Calculated properties

PBEsol with spin–orbit coupling gives Hf4BiAsP2 [#187] an electron-phonon coupling parameter λ_ep of 0.16, a relative contribution of the three lowest phonon branches to λ of 20 %, a critical temperature for superconductivity of 0.00 K, a T_c (anisotropic) of 0.00 K, a Sommerfeld constant γ including the electron-phonon factor (1 + λ) of 4.9 mJ/(K² mol of formula units) and a spin-summed density of states at the Fermi energy of 0.23 per eV per atom.
r²SCAN gives Ce2Ti2O5S2 [#139] an atomic volume of 15.8 Å^3/atom.
r2SCAN with spin–orbit coupling predicts that divanadium pentoxide [#9] has a Seebeck coefficient along the most conductive principal axis at 900 K without doping of -535 μV/K, an intrinsic thermopower along the second most conductive direction at 900 K of -134 μV/K and a Seebeck coeff. (intrinsic, 3rd most conductive direction, 900 K) of -11 μV/K.
r²SCAN predicts that CaSi2B2O8 [#62] (for T = 600 K) has a lattice contribution to the thermal conductivity of 3.9 W/(m·K), a monoisotopic lattice thermal conductivity of 4.0 W/(m·K), a κ_lat (grain size 100 nm) of 3.3 W/(m·K), a thermal diffusivity of the lattice of 1.2 mm²/s, a volumetric heat capacity at constant volume of 3.26 MJ/(m³ K) and an anharmonic phonon linewidth as a percentage of phonon frequency (weighted by heat capacity) of 2.4.
r2SCAN+rVV10 gives Rb2MoO2S2 [#15] an average phonon frequency of the Rb atoms of 80 cm-1, an average phonon frequency of the Mo atoms of 259 cm-1, an average phonon frequency of the O atoms of 418 cm-1 and an average phonon frequency of the S atoms of 218 cm-1.
r²SCAN gives C14 ZrAl2 [P63/mmc] a relative increase in electrical resistivity with temperature at 300 K of 0.39 % per K, an electrical resistivity at 77 K of 3.7 micro-ohm cm, a 300 K resistivity of a 8 nm line along the most conductive of the three axes of 56 micro-ohm cm, a current-weighted electron mean free path at 300 K of 14 nm, a Drude lifetime τ_D at T = 300 K of 32 fs and an electron thermal conductivity k_e at 300 K (WF law) of 21 W/(m·K).
r2SCAN+rVV10 predicts that BaAg2Te2 [#62] has an E_above_hull of 0.0 meV/atom, a cohesive energy of 3.63 eV atom⁻¹, a D_calc of 6.81 g/cm3 and a formation enthalpy with spin-orbit coupling of -0.910 eV atom⁻¹.
r²SCAN gives Ca2(Se2O5)(SeO3) [P-1] (at 600 K) an intragrain lattice thermal conductivity along a for a grain size of 100 nm of 0.98 W/(m·K), a lattice thermal conductivity κ_L of an individual 100 nm crystallite along the b axis of 0.70 W/(m·K) and a κ_L ∥ c (within one 100 nm grain) of 0.93 W/(m·K).
r2SCAN with spin–orbit coupling predicts that electrons as charge carriers in tantalum(III) nitride [#109] (remark: The undoped crystal's own electrons and holes change the coefficient by 10 μV/K or more up to 10¹⁸ per cm³ at 600 K and up to 10¹⁹ at 900 K, and the second set's often at heavier doping and lower temperature too. Those values, of which some even have their sign reversed, hang on the gap, and on giving electrons and holes the same relaxation time. r2SCAN usually makes a gap too narrow. HSE06 gives these bands a gap of 0.75 eV) has a thermopower at 600 K for a doping level of 1e+18 cm⁻³ of -496 μV/K, a thermopower at 600 K for a doping level of 1e+19 cm⁻³ of -448 μV/K, a thermopower at 600 K for a doping level of 1e+20 cm⁻³ of -263 μV/K and a thermopower at 600 K for a doping level of 1e+21 cm⁻³ of -128 μV/K.
r2SCAN and r2SCAN+rVV10 gives CaLaAsS [#160] (remark: signs depend on the cell's orientation) a r33^el of -2.55 pm/V, a r13^el of 0.47 pm/V, a r22^el of -1.31 pm/V and a r51^el of 0.54 pm/V.
HSE06 predicts that the oxygen 1s core state in pyrochlore Lu2Ru2O7 has a VBM-referenced binding energy (BE) of 527.82 eV.
r²SCAN gives magnesium wolframate [#60] (for T = 600 K) a 50% quantile of the κ_L-weighted phonon frequency distribution of 71 cm-1 and a 90% quantile of the κ_L-weighted phonon frequency distribution of 282 cm-1.